According to r²SCAN, VZrC (space group #12) (on the lattice of ZrTiC) has a mean nearest-neighbour distance of 2.140 Å and an average of the 3 shortest interatomic distances from the V site of 2.052 Å.
According to r²SCAN, RuFe2Nb9 (space group #12) (+2% biaxial strain in the (001) plane, other dimensions held) has a mean nearest-neighbour distance of 2.764 Å, a shortest Ru nearest-neighbour distance of 2.803 Å and a d_max from Ru to its first coordination shell of 2.820 Å.
At the r²SCAN level, SrYPtGa (space group Amm2) (on the lattice of CaYPtGa) shows a mean nearest-neighbour distance of 2.799 Å and an average of the 7 shortest interatomic distances from the Sr site of 3.141 Å.
At the r²SCAN level, ordered GaP0.25Sb0.75 (space group #160) (on the lattice of Ga4PAs3) shows a mean nearest-neighbour distance of 2.395 Å and an average of the 4 shortest interatomic distances from the Sb site of 2.468 Å.
According to GGA-PBEsol, potassium bismuthide (K3Bi) (space group #194) (on the lattice of K3Sb) has a mean nearest-neighbour distance of 3.512 Å and an average of the 11 shortest interatomic distances from the Bi site of 3.727 Å.
According to HSE, CdNa2STe (space group #156) (+2.25% shear strain between [1-100] and [0001]) has a mean nearest-neighbour distance of 2.734 Å, a shortest S nearest-neighbour distance of 2.540 Å and a d_max from S to its first coordination shell of 3.040 Å.
At the r²SCAN+rVV10 level, HgSiAsH (space group #156) (on the lattice of HgSiPH) shows a mean nearest-neighbour distance of 2.065 Å and an average of the 3 shortest interatomic distances from the As site of 2.306 Å.
At the r²SCAN level, BiZrLaO6 (space group #149) (on the lattice of LaZrSbO6) shows a mean nearest-neighbour distance of 2.119 Å and an average of the 6 shortest interatomic distances from the Bi site of 2.081 Å.
At the r²SCAN level, In3AlNP3 (space group Cm) (+1.8% shear strain between [001] and [010]) shows a mean nearest-neighbour distance of 2.300 Å, a shortest Al nearest-neighbour distance of 2.095 Å and a d_max from Al to its first coordination shell of 2.466 Å.
According to r²SCAN, Ba3Sc2ZrO9 (space group P-3m1) (+4.5% biaxial strain in the (11-20) plane, other dimensions held) has a mean nearest-neighbour distance of 2.306 Å, a shortest Sc nearest-neighbour distance of 2.143 Å and a d_max from Sc to its first coordination shell of 2.229 Å.
According to r²SCAN, titanite-type CaGe2O5 (space group #15) (-3% uniaxial strain along [010], other dimensions held) has a mean nearest-neighbour distance of 1.823 Å, a shortest Ge nearest-neighbour distance of 1.739 Å and a d_max from Ge to its first coordination shell of 1.939 Å.
According to r²SCAN, Ga4AlAsBi4 (space group #160) (on the lattice of Ga4AlAsSb4) has a mean nearest-neighbour distance of 2.589 Å and an average of the 4 shortest interatomic distances from the Bi site of 2.651 Å.
At the r²SCAN level, YSO (space group #64) (on the lattice of LaSO) shows a mean nearest-neighbour distance of 2.255 Å and an average of the 4 shortest interatomic distances from the Y site of 2.357 Å.
According to r²SCAN, AgSc2In (space group P4/mmm) (on the lattice of MgSc2In) has a mean nearest-neighbour distance of 3.135 Å and an average of the 12 shortest interatomic distances from the Ag site of 3.170 Å.
According to r²SCAN, Al2InNP2 (space group #44) (+3% biaxial strain in the (001) plane, other dimensions held) has a mean nearest-neighbour distance of 2.135 Å, a shortest P nearest-neighbour distance of 2.399 Å and a d_max from P to its first coordination shell of 2.578 Å.
At the HSE level, ZnHg2MgTe4 (space group #156) (+1.12% shear strain between [11-20] and [0001]) shows a mean nearest-neighbour distance of 2.766 Å, a shortest Te nearest-neighbour distance of 2.676 Å and a d_max from Te to its first coordination shell of 2.836 Å.
At the HSE level, ZnSiO3 (space group Amm2) (on the lattice of ZnGeO3) shows a mean nearest-neighbour distance of 1.732 Å and an average of the 4 shortest interatomic distances from the Si site of 1.679 Å.
At the r²SCAN level, LiZnP (space group F-43m) (-3% biaxial strain in the (111) plane, other dimensions held) shows a mean nearest-neighbour distance of 2.409 Å, a shortest Li nearest-neighbour distance of 2.414 Å and a d_max from Li to its first coordination shell of 2.440 Å.
At the HSE level, CdSr2Sb2 (space group #36) (+1% uniaxial strain along [001], other dimensions held) shows a mean nearest-neighbour distance of 3.075 Å, a shortest Sb nearest-neighbour distance of 2.873 Å and a d_max from Sb to its first coordination shell of 3.450 Å.
According to r²SCAN, In3Al4P7 (space group R3m) (on the lattice of In3Al4As7) has a mean nearest-neighbour distance of 2.484 Å and an average of the 4 shortest interatomic distances from the P site of 2.539 Å.
According to HSE06+D3, 3R-tungsten disulfide (space group #160) (-2.4% uniaxial strain along [1-100], other dimensions held) has a mean nearest-neighbour distance of 2.372 Å, a shortest S nearest-neighbour distance of 2.372 Å and a d_max from S to its first coordination shell of 2.388 Å.
According to GGA-PBEsol, MnFeZnAl3 (space group I4/mmm) (on the lattice of MnFeAgAl3) has a mean nearest-neighbour distance of 2.539 Å and an average of the 12 shortest interatomic distances from the Zn site of 2.809 Å.
According to GGA-PBEsol, Sn2Cu2InAg3 (space group #38) (on the lattice of Ag3AuCu2Sn2) has a mean nearest-neighbour distance of 2.719 Å and an average of the 12 shortest interatomic distances from the In site of 2.925 Å.
At the r²SCAN level, ordered SrSe0.75Te0.25 (space group #139) (on the lattice of Ba4Se3Te) shows a mean nearest-neighbour distance of 3.326 Å and an average of the 6 shortest interatomic distances from the Sr site of 3.381 Å.
According to r²SCAN, Ga3CuSc2 (space group #156) (on the lattice of Sc2AuGa3) has a mean nearest-neighbour distance of 2.660 Å and an average of the 10 shortest interatomic distances from the Cu site of 2.813 Å.
According to r²SCAN, ZrNiSi (space group Pnma) (on the lattice of ZrPtSi) has a mean nearest-neighbour distance of 2.543 Å and an average of the 4 shortest interatomic distances from the Ni site of 2.480 Å.
At the GGA-PBEsol level, LaRhF6 (space group R-3) shows a mean nearest-neighbour distance of 2.013 Å and an average of the 6 shortest interatomic distances from the La site of 2.320 Å.
At the r²SCAN level, NbHfCo4Si4 (space group #65) (+2.4% uniaxial strain along [100], other dimensions held) shows a mean nearest-neighbour distance of 2.344 Å, a shortest Si nearest-neighbour distance of 2.221 Å and a d_max from Si to its first coordination shell of 2.340 Å.
At the r²SCAN level, AgTi3 (space group #223) (-3% biaxial strain in the (001) plane, other dimensions held) shows a mean nearest-neighbour distance of 2.565 Å, a shortest Ti nearest-neighbour distance of 2.462 Å and a d_max from Ti to its first coordination shell of 3.109 Å.
According to r²SCAN, Sn2PbSiO8 (space group C2/m) (on the lattice of Sn2GeSiO8) has a mean nearest-neighbour distance of 1.850 Å and an average of the 6 shortest interatomic distances from the Pb site of 2.087 Å.
According to HSE, B3 zinc oxide (-2.4% uniaxial strain along [110], other dimensions held) has a mean nearest-neighbour distance of 1.962 Å, a shortest O nearest-neighbour distance of 1.962 Å and a d_max from O to its first coordination shell of 1.964 Å.
According to r²SCAN, cubic boron nitride (+3% shear strain between [110] and [001]) has a mean nearest-neighbour distance of 1.544 Å, a shortest N nearest-neighbour distance of 1.544 Å and a d_max from N to its first coordination shell of 1.587 Å.